DFT results

formula  symmetry  case  method  remark  result
freestanding ZrO2 membrane with (001) faces and 6 cation layers, derived from the antipolar orthorhombic Pbca polymorph  -  Miller indices referred to a 10.1 × 5.3 × 5.1 Å cell, clean surfaces, 2 Al substituting for Zr and 1 O vacancy per 53 Å² cell, dopants in the central layers  PBEsol on r²SCAN+rVV10 geometries  not checked against measurements; the doped film is only metastable; includes a rearrangement of a face  E_sol (α-Al2O3 and m-ZrO2 references) 1.229 eV per Al; magnitude of the change in the vacuum-level step ΔE_vac due to doping 0.32 eV
aqueous equilibrium [Zn(C10H12N2O8)]²⁻ + H2O ⇌ [Zn(C10H12N2O8)(OH)]³⁻ + H⁺  -  ligand, in any protonation state: ethylenediaminetetraacetate  PBE0-D3(BJ)/SMD//B3LYP-D4 with 12 explicit outer waters  the same calculation in ωB97M-V/SMD missed its lab check; the method's mean absolute error on like measurements is 2.2 log units  negative base-10 logarithm of the acid dissociation constant at 25 °C 12.6
monoclinic HfO2  P2_1/c  defect pair of O-site F and Hf-site La, charge -1, spin 1/2, on the O site with 3 Hf at a mean 2.08 Å, about C1 symmetry, nucleus: Hf with 7 O at 2.05 to 2.23 Å, 3.54 Å from the atom with the most spin  hybrid DFT (HSE06)  this charge is never the stable one  integrated spin magnetization in the atom's Voronoi volume 0.010 electrons; d-projected spin magnetization within the atom's PAW sphere 0.010 electrons
4H-SiC  P6_3mc  defect pair of Si-site Ge and Si-site Ti, 4H polytype, charge 0, on the Si site with 4 C at 1.89 to 1.90 Å and the Si site with 4 C at 1.88 to 1.89 Å, atom: Ge with 4 C at 1.95 to 1.97 Å, part of the defect  r²SCAN ΔSCF  such values missed their lab check  ΔEB(Ge 2p) relative to Ge_Si (q = 0) 0.01 eV; initial-state contribution to the Ge 2p core-level shift relative to substitutional Ge on the Si site in charge state 0 0.03 eV; Ge 2p XPS shift due to final-state effects (referenced to germanium substituting for silicon in the 0 charge state) -0.02 eV
hydroxylated α-Al2O3(0001), with 5.1 terminal OH and 5.1 bridging OH per nm²  -  C atom (bonded to H, N and C; one of 2 alike) of intact adsorbed pyridine, coverage 0.73 per nm²  r²SCAN ΔSCF on r²SCAN+rVV10 geometries  not checked against measurements; a bond of the surface opens  C 1s CLBE shift referenced to the C bonded to H, N and C in the free pyridine molecule 0.78 eV; initial-state part of the C 1s shift (relative to C bonded to H, N and C in gaseous pyridine) 1.84 eV; final-state (screening) part of the C 1s shift (relative to C bonded to H, N and C in gaseous pyridine) -1.06 eV
OsAl  Pm-3m  vacancy-assisted Co migration, on the Al sublattice, in a pair with one Al vacancy  optB86b-vdW on r²SCAN geometries  the same calculation in r2SCAN missed its lab check; an upper bound  Q at fixed vacancy concentration 3.47 eV
the gas-phase protolysis TaH(CH3O)4 + H2 → TaH2(CH3O)3 + CH3OH  -  -  PBE0-D3(BJ)//ωB97X-D3(BJ)  the same calculation in ωB97M-V missed its lab check on transition metals' reaction enthalpies  enthalpy change of the reaction at 298 K 135.2 kJ mol⁻¹
decomposition RuCl* ⟶ Ru* + Cl* over Al/Ru-terminated RuAl(110)  -  -  rev-vdW-DF2  -  transition-state Ru–Cl bond length for the bond being broken 2.88 angstrom; ν‡ (magnitude of the imaginary frequency, fixed slab) 53 cm-1; q_Bader(ads) at the TS -1.12 e; ΔE_ZPE‡ for the forward reaction -0.01 eV
low-k organosilicate glass (SiCOH) with a 1:1 CH3:Si ratio (Si22C22O33H66 supercell)  -  reaction Si-O + H2S → Si-SH + H-O of one molecule with one Si-O bond, in the pre-reaction complex at one 1.64 Å bond selected for its low-energy transition state, attacked Si coordinated to 3 O and 1 C, leaving O to 2 Si at 127° to that bond  r²SCAN+rVV10  the glass is a bond-switching model  QTAIM charge of the attacked Si center 3.14 e; Bader effective charge of the departing O atom -1.64 e; net Bader charge on the reacting molecule's S 0.00 e; transferred-H Bader charge 0.03 e
a-In-Zn-O (cation ratio In:Zn = 1:5)  -  Zn atom (bonded to 4 O; 3.12 Å from the defect) at an O vacancy holding one H (charge +1; as H on metal; the missing O was bonded to 4 Zn; nearest metals Zn at 1.9 Å, Zn at 2.0 Å, Zn at 2.1 Å, Zn at 3.1 Å and Zn at 3.1 Å)  DFT (r2SCAN)  not checked against measurements; a learned potential made the glass; without the cell's charged background, about 0.2 eV higher per unit of positive charge; with the core hole its sign may differ  initial-state Zn 1s binding energy relative to the average for zinc in the defect-free film -0.22 eV; initial-state chemical shift of the Zn 1s XPS binding energy from the same atom's defect-free value 0.02 eV
bilayer of H-MoSeTe (Se-Mo-Te from the bottom) sliding from AbA BaB to AbA CbC stacking  -  registry given bottom first, anions in caps  DFT (LDA)  not checked against measurements; the LDA lacks long-range dispersion  interlayer Eb (AbA BaB) 15.26 meV/Å^2
HfZrO4  Pc  Hf-site Sb, total magnetic moment 0 μB for q = +1 and 1 μB for q = 0  hybrid DFT (HSE06)  one charge is never the lowest (negative U); the host also self-traps holes; such values missed their lab check  0 K emission peak width (FWHM) for capture of a VBM hole by the 0 charge state 0.56 eV